When Cd₄TeSe₃ (Pmm2) is calculated with r²SCAN, the Fröhlich polaron binding energy Ep (hole) is 20 meV and the large-polaron binding energy for electrons is 8 meV.
We ran r²SCAN+rVV10 on Ag₃VSe₄ (P4̄3m) and found that its first-neighbor distance r(V–Se) is 2.39 angstrom and its first-neighbor distance r(Ag–Se) is 2.56 angstrom.
We ran r²SCAN on AgZnAlF₆ (P3̄1c) and found that its per-axis rms displacement of Ag atoms from equilibrium at 298 K is 0.128 angstrom, its per-axis rms displacement of Zn atoms from equilibrium at 298 K is 0.117 angstrom, its per-axis rms displacement of Al atoms from equilibrium at 298 K is 0.107 angstrom and its per-axis rms displacement of F atoms from equilibrium at 298 K is 0.134 angstrom.
When Sc₆WO₁₂ (R3̄) is calculated with r²SCAN, the mean force-constant self-term for Sc is 244 N/m, the mean force-constant self-term for W is 570 N/m and the mean force-constant self-term for O is 214 N/m.
We ran PBEsol+SOC on half-Heusler MgPdSb (F4̄3m) and found that its Drude plasma frequency is 6.0 eV, its root mean square electron velocity on the Fermi surface is 0.82 ×10⁶ m/s, its ω_log is 13 meV, its Allen–Dynes root-mean-square phonon frequency ω2 is 16 meV, its λ⟨ω²⟩ is 91 meV² and its energy below which phonons contribute 50% of the EPC constant λ is 14 meV.
When SrHfSi₂O₇ (C2) is calculated with r²SCAN, the calculated electronic band gap Eg in the nonpolar reference state is 2.35 eV.
When electrons in Sr4Ti5Si4O22 (C2/m) is calculated with HSE06+SOC, the largest ratio of power factor to scattering time at room temperature is 5.3 ×10¹⁰ W/(m K² s), the largest ratio of power factor to scattering time at 600 K is 10 ×10¹⁰ W/(m K² s) and the largest ratio of power factor to scattering time at 900 K is 14 ×10¹⁰ W/(m K² s).
When In7RhGeO8 (F-43m) is calculated with r²SCAN, the powder d_eff is 36.1 pm/V, the maximum SHG coefficient d for parallel pump and harmonic polarizations is 49.3 pm/V, the RI is 2.593 and the Miller's rule coefficient Δ is 0.193 pm/V.
We ran r²SCAN on magnesium tantalate (MgTa₂O₆) (Pmn2₁) and found that its calculated electronic band gap Eg in the nonpolar reference state is 3.16 eV.
We ran r²SCAN+rVV10 and r²SCAN on CaSb₂F₁₂ (C2) (remark: signs depend on the cell's orientation) and found that its d34 coefficient is -1.8 pC/N and its d36 coefficient is 0.2 pC/N.
When MnFeGaO₄ (Imma) (temperature: 600 K) is calculated with r²SCAN+U, the lattice thermal conductivity along the a axis within a single 100 nm grain is 4.7 W/(m K), the lattice thermal conductivity along the b axis within a single 100 nm grain is 4.6 W/(m K) and the c-axis lattice thermal conductivity of a single 100 nm grain is 4.6 W/(m K).
When ZrBeSi (P63/mmc) is calculated with r²SCAN+SOC (remark: The undoped crystal's own electrons and holes change the coefficient by 10 μV/K or more up to 10²¹ per cm³ at 300 K, up to 10²¹ at 600 K and up to 10²¹ at 900 K, and the second set's often at heavier doping and lower temperature too. Those values, of which some even have their sign reversed, hang on the overlap, and on giving electrons and holes the same relaxation time. HSE06 gives these bands no gap), the σ/τ (undoped, 300 K) is 120 ×10¹⁸ per Ω m s, the σ/τ (undoped, 600 K) is 130 ×10¹⁸ per Ω m s and the σ/τ (undoped, 900 K) is 160 ×10¹⁸ per Ω m s.
We ran HSE06 on the Fe(2p3/2) photoemission peak of Ca₃Fe₃N₅ (P1̄) and found that its binding energy below the valence band edge is 706.53 eV.
We ran r²SCAN on zinc-blende aluminium phosphide and found that its mass-specific heat capacity at room temperature is 0.709 J/(g K).
When La₃TiAs₅ (P6₃/mcm) is calculated with r²SCAN+SOC (remark: The undoped crystal's own electrons and holes change the coefficient by 10 μV/K or more up to 10²¹ per cm³ at 300 K, up to 10²¹ at 600 K and up to 10²¹ at 900 K, and the second set's often at heavier doping and lower temperature too. Those values hang on the overlap, and on giving electrons and holes the same relaxation time. r2SCAN can close a real gap. HSE06 gives these bands no gap), the ratio of a-axis electrical conductivity to relaxation time at room temperature without doping is 54 ×10¹⁸ per Ω m s, the ratio of a-axis electrical conductivity to relaxation time at 600 K without doping is 54 ×10¹⁸ per Ω m s, the ratio of a-axis electrical conductivity to relaxation time at 900 K without doping is 55 ×10¹⁸ per Ω m s, the undoped conductivity σ along lattice vector c divided by scattering time τ at room temperature is 500 ×10¹⁸ per Ω m s, the undoped conductivity σ along lattice vector c divided by scattering time τ at 600 K is 500 ×10¹⁸ per Ω m s and the undoped conductivity σ along lattice vector c divided by scattering time τ at 900 K is 500 ×10¹⁸ per Ω m s.
We ran r²SCAN+rVV10 on BaCu2SnSeS3 (P1) (at 300 K) and found that its κph ∥ a is 1.2 W/(m K), its lattice thermal conductivity along the b axis is 0.94 W/(m K) and its κph ∥ c is 1.5 W/(m K).